Simulation summary

Task: estimate the HSE06+rVV10 on r²SCAN+rVV10 geometries result for single lead adatom on a suspended pristine graphene membrane (remark: the same calculation in r2SCAN+rVV10 missed its lab check).
Answer: binding energy (at its deepest site, against the free atom, positive if bound) 0.46 eV and energy relative to the free atom (at the transition state for passing through) 12.84 eV

Task: estimate the r²SCAN result for the Mn-F pair (Mn on Al's site and F off-centre on a vacant Al site) in Al (space group Fm-3m) (108-site supercell, 3.51 Å apart, on lattice sites 4.88 Å apart, sharing 2 host neighbours, F beside 3 Al) (remark: this method missed its lab check on indium's pairs in Cu and Ag; may include binding to the vacancy beside F; may not be converged with the k-mesh).
Answer: binding energy (positive if they attract) 0.030 eV

Task: estimate the rev-vdW-DF2 on r²SCAN+rVV10 geometries result for Ti adatom on free-standing 1L 1H-WS2 with one V_W point defect (remark: the same calculation in r2SCAN+rVV10 missed its lab check).
Answer: binding energy (at its deepest site, against the free atom, positive if bound) 12.23 eV and energy relative to an adatom on the pristine sheet (at its deepest site) -10.07 eV

Task: estimate the RPBE on r²SCAN+rVV10 geometries result for single Li atom on free-standing monolayer 1H-MoTe2 with one Te of the top layer substituted by O (remark: the same calculation in r2SCAN+rVV10 missed its lab check).
Answer: binding energy (at its deepest site, against the free atom, positive if bound) 1.78 eV, energy relative to the free atom (at the transition state for passing through) 0.86 eV, energy relative to an adatom on the pristine sheet (at its deepest site) -0.76 eV and energy relative to an adatom on the pristine sheet (at the transition state for passing through) 1.89 eV